Computed values

Calculations on the (110) surface of B2 CoFe [Pm-3m] (6.0 Å film) with r2SCAN yield a density of states within about 0.2 eV of the Fermi level of 0.585 states/eV per atom, a spin polarisation near the Fermi level of -49.72 % and a largest spin moment on one atom of 3.107 μB. With r2SCAN, we obtain for tetragonal PdAu(100) surface [P4/nmm] (slab thickness = 7.2 Å) a density of states within about 0.2 eV of the Fermi level of 0.884 states/eV per atom.